{"formula": "monoclinic HfO2(001) after amination, with bridge-bonded NH2 at 3.8 nm⁻² and bridge-bonded OH at 3.8 nm⁻²", "case": "surface Hf atom (bonded to 5 O, and to O of the adsorbate; 1.4 Å below the adsorbate-free surface's top heavy atom) beside reacted atomic O (turned into H2NO (with NH2 from the slab, on Hf)), adsorption density 0.95 nm⁻²", "xc": "r²SCAN ΔSCF on r²SCAN+rVV10 geometries", "remark": "its lab check passed, but had no case like this; the surface is metastable, as it has a lower form; other products may be lower; less sure for a transition metal in a compound", "Hf 4f7/2 relative binding energy (substrate line set to zero) [eV]": -0.15, "initial-state Hf 4f7/2 chemical shift referenced to the substrate signal [eV]": -0.33, "final-state component of the Hf 4f7/2 CLS (referenced to the substrate line) [eV]": 0.18}